1. reconstructed fluorinated monoclinic HfO₂(1̄11) surface bearing F, after adsorption of 6.1 HF/nm², 1.31 nm² supercell: HSE06//r2SCAN+rVV10 (remark: a rebuilt layer, which a real surface needn't reach) vacuum level offset between the modified and unmodified surfaces (modified minus unmodified), referenced to the bulk-like region of the slab -1.56 eV